Simulation summary

LDA gives scandium orthotantalate (space group #65) (remark: doubtful) a mean electron mass of 0.85 electron masses. BLYP predicts that Sc2F3Cl3 (space group P-6m2) has a mean electron mass of 1.54 electron masses. PBEsol predicts that ordered In<sub>0.5</sub>Al<sub>0.5</sub>P (space group #156) has a mean electron mass of 0.39 electron masses. r2SCAN gives defect chalcopyrite zinc gallium sulfide (uniaxial strain ε = +1% along [100]) a mean electron mass of 0.24 electron masses. r2SCAN predicts that kyanite (Al<sub>2</sub>SiO<sub>5</sub>) (space group #2) (uniaxial strain ∥ [001]: +3%, transverse dimensions constant) has a mean electron mass of 0.41 electron masses. LDA predicts that ScBi<sub>2</sub>FeO<sub>6</sub> (space group #146) ((0001) in-plane biaxial strain of +2%) (remark: not the ground state; doubtful) has a mean electron mass of 3.34 electron masses. r2SCAN+rVV10 predicts that CePdSn (space group #216) (remark: doubtful: the gap is so narrow that the bands may be inverted) has a mean electron mass of 6.21 electron masses. r2SCAN+rVV10 predicts that Sr3HfTi2O9 (space group P4/mmm) (+2.4% uniaxial strain along [001], other dimensions held) has a mean electron mass of 0.67 electron masses. r2SCAN+rVV10 gives Ba3MgNb2O9 (space group P-3m1) (-1.2% uniaxial strain along [0001]) a mean electron mass of 0.77 electron masses. r2SCAN gives TeSMoO<sub>9</sub> (space group #38) (remark: doubtful: the gap is so narrow that the bands may be inverted) a mean electron mass of 0.84 electron masses. GLLB-SC predicts that RbAgIn<sub>2</sub>Br<sub>8</sub> (space group #2) has a mean electron mass of 0.42 electron masses. PBEsol gives Mg<sub>2</sub>SnS<sub>3</sub> (space group #71) a mean electron mass of 0.39 electron masses.